{"compound": "Pd5TlP", "space_group": "P4/mmm", "method": "phonons alone in r2SCAN, at 300 K", "mean free path of electrons at 300 K in r2SCAN [nm]": 26.0}
{"compound": "Sc3Se2S2", "space_group": "C2/m", "method": "phonons alone in r2SCAN, at 300 K", "mean free path of electrons at 300 K in r2SCAN [nm]": 8.8}
{"compound": "Tb6As5", "space_group": "C2/m", "method": "phonons alone in r2SCAN, at 300 K", "mean free path of electrons at 300 K in r2SCAN [nm]": 15.4}
{"compound": "Mg2Cu3Zn", "space_group": "R-3m", "method": "phonons alone in r2SCAN, at 300 K", "mean free path of electrons at 300 K in r2SCAN [nm]": 19.5}